Calculated properties

Task: estimate the r2SCAN result for IrAs₃ (iridium triarsenide) [Im-3, no. 204].
Answer: hole Frohlich coupling 0.062, hole polaron binding 1.7 meV, hole polaron mass 0.054 m_e and mean longitudinal polar phonon 27 meV

Q: What does r2SCAN give for Zr₁₀Ga₆C (zirconium gallium carbide) [P-31m, no. 162]?
A: The resistivity rise at 300 K is 0.36 % per K, the resistivity at 77 K is 24 μΩ cm, the resistivity of 8nm wire along best of three axes at 300 K is 85 μΩ cm, the current weighted mean free path at 300 K is 2.1 nm, the Drude lifetime at 300 K is 6.4 fs and the electronic thermal conductivity by Wiedemann Franz at 300 K is 5.2 W/(m K).

Task: estimate the r2SCAN result for Al1 Ge1 O5 Y1 [Pbam, no. 55].
Answer: static dielectric constant 11.4

Task: estimate the r2SCAN result for CaTa2O3(PO4)2 [C2/c] (at 300 K).
Answer: frequency below which heat is carried (50%) 54 cm-1 and frequency below which heat is carried (90%) 260 cm-1

Q: What does r²SCAN + SOC give for p-type carriers in orthorhombic germanium monosulfide?
A: The highest power factor over relaxation time (with a coefficient of at least 100 microvolt per K, 300 K) is 6.0 ×10¹⁰ W/(m K² s).

Q: What does r²SCAN + SOC give for conduction-band electrons in Ba₂ZnSb₂ (barium zinc antimonide) [Ibam, no. 72] (remark: The undoped crystal's own electrons and holes change the coefficient by 10 μV/K or more up to 10¹⁹ per cm³ at 600 K and up to 10²⁰ at 900 K, and the second set's often at heavier doping and lower temperature too. Those values, of which some even have their sign reversed, hang on the gap, and on giving electrons and holes the same relaxation time. r2SCAN usually makes a gap too narrow. HSE06 gives these bands a gap of 0.58 eV)?
A: The highest power factor over relaxation time (300 K) is 7.5 ×10¹⁰ W/(m K² s), the highest power factor over relaxation time (600 K) is 24 ×10¹⁰ W/(m K² s) and the highest power factor over relaxation time (900 K) is 45 ×10¹⁰ W/(m K² s).

Task: estimate the r2SCAN result for La5Pt2O12 [C2/m].
Answer: rms displacement at 298 K (O, a) 0.083 Å, rms displacement at 298 K (O, b) 0.079 Å and rms displacement at 298 K (O, c) 0.086 Å

Task: estimate the r²SCAN+rVV10 result for Se2 Te4 W3 [P3m1, no. 156] (remark: has imaginary modes).
Answer: most imaginary phonon frequency -8 cm-1 and highest phonon frequency 293 cm-1

Q: What does r²SCAN+rVV10 give for Ba2 Ca2 O1 P2 [I4/mmm, no. 139] (at 300 K)?
A: The frequency below which heat is carried (50%) is 47 cm-1 and the frequency below which heat is carried (90%) is 212 cm-1.

Task: estimate the r2SCAN result for CaIn2P2 [P63/mmc].
Answer: band gap's slope at 300 K (by thermal expansion) -0.10 meV/K, band gap's zero point shift (by thermal expansion) -17 meV and band gap's shift at 300 K (by thermal expansion) -36 meV

Task: estimate the r2SCAN result for intermetallic TiNb₄Mn₅ [P4/mmm, no. 123].
Answer: phonon energy below which half of the resistivity at 77 K lies 19 meV

Task: estimate the HSE06 + SOC result for conduction-band electrons in K2NiF4-type K₂MgF₄.
Answer: Seebeck coefficient at 300 K (doping 1e+18 per cm³) -420 μV/K, Seebeck coefficient at 300 K (doping 1e+19 per cm³) -228 μV/K and Seebeck coefficient at 300 K (doping 1e+20 per cm³) -76 μV/K

Q: What does r²SCAN + SOC give for conduction-band electrons in 413 MAX phase AlTi₄N₃ (remark: The undoped crystal's own electrons and holes change the coefficient by 10 μV/K or more up to 10²¹ per cm³ at 300 K, up to 10²¹ at 600 K and up to 10²¹ at 900 K, and the second set's often at heavier doping and lower temperature too. Those values hang on the overlap, and on giving electrons and holes the same relaxation time. r2SCAN can close a real gap. HSE06 gives these bands no gap)?
A: The Seebeck coefficient at 900 K (doping 1e+18 per cm³) is -42 μV/K, the Seebeck coefficient at 900 K (doping 1e+19 per cm³) is -42 μV/K, the Seebeck coefficient at 900 K (doping 1e+20 per cm³) is -44 μV/K and the Seebeck coefficient at 900 K (doping 1e+21 per cm³) is -59 μV/K.

Task: estimate the r²SCAN + SOC result for p-type carriers in Bi2 Br1 O4 Y1 [P4/mmm, no. 123].
Answer: highest power factor over relaxation time (with a coefficient of at least 100 microvolt per K, 300 K) 12 ×10¹⁰ W/(m K² s)

Task: estimate the r2SCAN result for BiMg₂GaO₆ (bismuth magnesium gallium oxide) [R3, no. 146].
Answer: strongest infrared line 458 cm-1, strongest infrared line's intensity 2355 km/mol, total infrared intensity 6841 km/mol and highest polar longitudinal frequency 663 cm-1

Task: estimate the r²SCAN + SOC result for BaCuTeF [P4/nmm] (remark: The undoped crystal's own electrons and holes change the coefficient by 10 μV/K or more up to 10¹⁸ per cm³ at 900 K, and the second set's often at heavier doping and lower temperature too. Those values hang on the gap, and on giving electrons and holes the same relaxation time. r2SCAN usually makes a gap too narrow. HSE06 gives these bands a gap of 1.72 eV).
Answer: undoped Seebeck coefficient (600 K) -370 μV/K and undoped Seebeck coefficient (900 K) -284 μV/K

Task: estimate the r2SCAN result for Ba2Sb2O7 [Imma].
Answer: formation energy -2.24 eV per atom

Task: estimate the r²SCAN+rVV10 result for PdSeO3 [P21/m] (at 600 K).
Answer: lattice thermal conductivity (a) 5.3 W/(m K), lattice thermal conductivity (b) 5.0 W/(m K) and lattice thermal conductivity (c) 1.6 W/(m K)

Q: What does r2SCAN give for Zr3O3N2 [Cm] (remark: signs depend on the cell's orientation)?
A: The Pockels coefficient (r42) is 0.71 pm/V, the Pockels coefficient (r51) is 0.36 pm/V, the Pockels coefficient (r13) is 0.29 pm/V and the Pockels coefficient (r33) is -0.04 pm/V.

Q: What does r²SCAN+rVV10 give for Cl1 N3 Pa2 [C2/m, no. 12] (at 600 K)?
A: The lattice thermal conductivity (a) is 0.77 W/(m K), the lattice thermal conductivity (b) is 4.7 W/(m K) and the lattice thermal conductivity (c) is 3.8 W/(m K).

Q: What does r²SCAN+rVV10 give for MgTe [P63/m] (remark: without LO-TO splitting)?
A: The highest zone-center phonon frequency is 303 cm⁻¹.

Task: estimate the HSE06 + SOC result for conduction-band electrons in benitoite-type BaTiSi₃O₉ (remark: The electrons are so heavy that they may hop rather than move in bands, which the calculation assumes).
Answer: highest power factor over relaxation time (300 K) 25 ×10¹⁰ W/(m K² s), highest power factor over relaxation time (600 K) 25 ×10¹⁰ W/(m K² s) and highest power factor over relaxation time (900 K) 21 ×10¹⁰ W/(m K² s)

Q: What does HSE06 + SOC give for electrons in Ba2MgMoO6 [Fm-3m]?
A: The Seebeck coefficient at 600 K (doping 1e+18 per cm³) is -712 μV/K, the Seebeck coefficient at 600 K (doping 1e+19 per cm³) is -514 μV/K, the Seebeck coefficient at 600 K (doping 1e+20 per cm³) is -318 μV/K and the Seebeck coefficient at 600 K (doping 1e+21 per cm³) is -139 μV/K.

Q: What does r²SCAN+U give for tavorite lithium iron hydroxyphosphate (at 300 K)?
A: The frequency below which heat is carried (50%) is 78 cm-1 and the frequency below which heat is carried (90%) is 176 cm-1.